Calculations on orthorhombic BiSbV₂O₈ (space group Pnc2) with optB88-vdW (remark: doubtful: it includes the strain energy of another functional's geometry) yield a formation energy of -2.14 eV/atom.
With HSE, we obtain for tetragonal NiLaCa₂ (space group P4mm) (remark: doubtful: it includes the strain energy of another functional's geometry) a formation energy of -0.06 eV/atom.
With SevenNet-0 (machine-learned potential), we obtain for trigonal Ni₂RhTe₆ (space group P3̄1m) a formation energy of -0.34 eV/atom.
With TPSS, we obtain for Ta2WPt (space group Ama2) (remark: doubtful: it includes the strain energy of another functional's geometry) a formation energy of -0.25 eV/atom.
Calculations on Co4PtNi4 (space group I4/mmm) with PET-OMat-S (machine-learned potential) yield a formation energy of -0.05 eV/atom.
With r²SCAN-L, we obtain for TiMo2Al (space group F-43m) (remark: doubtful: it includes the strain energy of another functional's geometry) a formation energy of -0.22 eV/atom.
Calculations on TaMo3ReS10 (space group Cm) with r²SCAN+D3(BJ) yield a formation energy of -1.04 eV/atom.
With WC, we obtain for tetragonal bismuth cuprate (space group P4/ncc) (remark: not the ground state; doubtful: it includes the strain energy of another functional's geometry) a formation energy of -1.01 eV/atom.
With PET-MAD-S 1.6 (machine-learned potential), we obtain for rhombohedral Ag₄CuSc (space group R3m) a formation energy of -0.07 eV/atom.
Calculations on monoclinic Y₆C₂N (space group C2/m) with r²SCAN+SOC (remark: doubtful: it includes the strain energy of another functional's geometry) yield a formation energy of -0.74 eV/atom.
With rev-vdW-DF2, we obtain for Hf2TiTe6 (space group P-31m) a formation energy of -0.78 eV/atom.
With r²SCAN, we obtain for orthorhombic TiMoTa₄Nb₆ (space group Imm2) a formation energy of -0.01 eV/atom.
Calculations on Cs2PdH4 (space group P42/mnm) with HSE (remark: doubtful: it includes the strain energy of another functional's geometry) yield a formation energy of -0.36 eV/atom.
Calculations on cubic Cu₄RuNb (space group F4̄3m) with r²SCAN yield a formation energy of -0.03 eV/atom.
With r²SCAN+SOC, we obtain for orthorhombic Hf₄Cu₄Ge₂Si₂BiSb₃ (space group Fmm2) (remark: doubtful: it includes the strain energy of another functional's geometry) a formation energy of -0.27 eV/atom.
Calculations on Mg4SnTe5 (space group Imm2) with GGA-PBEsol yield a formation energy of -0.63 eV/atom.